Computed values

| crystal | symmetry | method | remark | ΔEf [eV per atom] |
|---|---|---|---|---|
| In2ZnZrN4 | Pm, No. 6 | r2SCAN | - | -0.53 |
| In2Au3Sb5 | R3m, No. 160 | HSE06 | - | 0.09 |
| Ti5NbC3 | P31m | SG4 | - | -0.64 |
| TiNbMoZn | P4mm | rVV10 | - | -0.13 |
| In2B2N3As | Pmm2 | LAK | doubtful: it includes the strain energy of another functional's geometry | 0.06 |
| Y2LuAlS6 | R3, No. 146 | LDA | - | -1.90 |
| LaInAlGe2 | P3m1, No. 156 | PBEsol | - | -0.41 |
| HfSn4Se9Te | P3m1 | HSE06 | doubtful: it includes the strain energy of another functional's geometry | -0.56 |